Calculated properties

## Ta2ZnAl [Amm2], +3% biaxial strain in the (001) plane, other dimensions held
r²SCAN results
remark: without LO-TO splitting
highest optical phonon frequency at Γ: 349 cm-1

## BeZn2S3 [P3m1]
r2SCAN0 results
computed electronic band gap: 4.98 eV

## vulcanite CuTe [Pmmn], +1.5% (001) biaxial strain
HSE06+D3(BJ) results
wavenumber of the lowest-lying optical phonon at the Brillouin zone centre (negative if imaginary): 71.41 cm-1

## Nb2MoIr [Fm-3m]
r²SCAN results
formation energy per atom: -0.34 eV per atom

## LuAgSSe [R-3m], (11-20)-plane biaxial strain: +3%, cell clamped out of plane
rev-vdW-DF2 results
computed lowest direct bandgap: 1.192 eV

## AgPt [P4/nmm], superlattice with 2/2 periodicity
r²SCAN results
average volume per atom: 16.1 Å3/atom

## PbBrI [R-3m], +2% (0001) biaxial strain
r2SCAN+D3(BJ) results
average volume per atom: 39.7 Å3/atom

## InAl2P2As [Cm]
r²SCAN results
wavenumber of the lowest-lying optical phonon at the Brillouin zone centre (negative if imaginary): 85.00 cm-1
lattice thermal conductivity at 300 K, averaged over x, y and z: 26.13 W/m-K
isotopically pure lattice thermal conductivity κ_pure at 300 K, averaged over x, y and z: 26.18 W/m-K

## Cd5ZnSSe5 [R3]
PET-OMAD-S (machine-learned potential) results
remark: without LO-TO splitting
highest optical phonon frequency at Γ: 272 cm-1

## ordered Na1.5Li0.5Te [P-4m2]
DFT-LDA results
wavenumber of the lowest-lying optical phonon at the Brillouin zone centre (negative if imaginary): 63.30 cm-1

## KVBrCl5 [Imm2]
r²SCAN results
formation energy per atom: -1.42 eV per atom

## SrY2P [R-3m]
DFT-LDA results
near-Fermi-level density of states (DOS, window half-width ≈ 0.2 eV): 1.070 states/eV per atom
mean Fermi velocity ⟨v_F⟩: 2.308 10⁵ m/s

## Mg2CuGaSe4 [I-42m], +1.6% axial strain in the [110] direction
GGA-PBEsol results
average volume per atom: 23.9 Å3/atom

## NiSe2 [P-3m1], -1.2% biaxial strain in the (0001) plane
rVV10 results
wavenumber of the lowest-lying optical phonon at the Brillouin zone centre (negative if imaginary): 119.2 cm-1

## BaPt3P [P4mm]
GGA-PBEsol results
remark: without LO-TO splitting
highest optical phonon frequency at Γ: 355 cm-1

## Au2SiSb [R3m], lattice fixed to that of Au2GaSb
r²SCAN results
near-Fermi-level density of states (DOS, window half-width ≈ 0.2 eV): 0.452 states/eV per atom
mean Fermi velocity ⟨v_F⟩: 9.088 10⁵ m/s
orientationally averaged unscreened plasma frequency: 7.271 eV
ab-plane unscreened plasma frequency: 7.195 eV
unscreened plasma frequency along c: 7.421 eV
ρ_0λ averaged over transport directions: 9.480 10⁻¹⁶ Ω m²

## ordered InP0.6Sb0.4 [I-4m2]
M06 results
computed electronic band gap: 0.63 eV

## K2LiAlH6 [Fm-3m], (001)-plane biaxial strain: +1.6%, cell clamped out of plane
r²SCAN results
strain-induced change in total energy: 1.343 meV atom⁻¹
mean in-plane normal stress in the tension-positive convention: 1.096 GPa

## Ni2AgAl3 [Cmmm]
MACE-MPA-0 (machine-learned potential) results
wavenumber of the lowest-lying optical phonon at the Brillouin zone centre (negative if imaginary): 37.91 cm-1

## HfV5 [P-3m1], lattice fixed to that of NbV5
BEEF-vdW results
near-Fermi-level density of states (DOS, window half-width ≈ 0.2 eV): 1.646 states/eV per atom

## AgC2S2O6F6 [P-1]
DFT-LDA results
computed electronic band gap: 0.00 eV

## CsKAg2ZrS4 [P2]
MACE-MPA-0 (machine-learned potential) results
formation energy per atom: -1.02 eV per atom

## ordered Sn0.5Ge1.5C [Cm]
r²SCAN results
wavenumber of the lowest-lying optical phonon at the Brillouin zone centre (negative if imaginary): 73.77 cm-1

## zinc-blende GaN, +1.2% (110) biaxial strain
PBEsol+D3(BJ) results
computed lowest direct bandgap: 1.613 eV
measured: unstrained GaN (zincblende, F-43m): band gap = 3.3 eV (low temperature)